Calculated properties

| Formula | Symmetry | Functional | Electron effective mass [m_e] |
|---|---|---|---|
| MgCdHgSe3 (magnesium cadmium mercury selenide) | No. 8 | PBEsol | 0.07 |
| Lu2YAlO6 (lutetium yttrium aluminum oxide) | No. 148 | PBEsol | 0.45 |
| CaInCl3 (calcium indium chloride) | No. 63 | r2SCAN | 1.46 |
| LiGaS2 (lithium gallium sulfide) | No. 122 | r2SCAN | 0.37 |